First-principles data

Compound; Space group; Theory; Remark; Enthalpy of mixing ΔH_mix from the P6̄2m end members La₆CoSn₂ and Ce₆CoSn₂ [meV atom⁻¹]
LaCe₅CoSn₂; Amm2; DFT-PBEsol; doubtful: the cell and its end members may not have kept one structure; 16.48